First-principles data

| Formula | System | Theory | Bader charge of the reacting Ir atom at the transition state [e] | Bader charge of the reacting Si atom at the transition state [e] | Bader charge of the reacting C atom at the transition state [e] |
|---|---|---|---|---|---|
| bare Ir(111) | reaction SiMe3* → SiMe2* + Me* (further dissociation; following SiMe3(NMe2) → SiMe3* + NMe2*; the grafted Si is bonded to one Ir of the surface), 1.02 nm² cell | r2SCAN+rVV10 | -0.03 | 2.56 | -0.68 |